Simulation summary

Crystal & System & Theory & Remark & Stable charge across the gap of amorphous Si3N4 [e] \\
\hline
an O vacancy near the interface of SiO2 on Si3N4 & 5.2 Å into the amorphous SiO2 from interface 2, at a site bonded to 2 Si & TASK & one site in one model; shallow levels aren't counted & 0.00 \\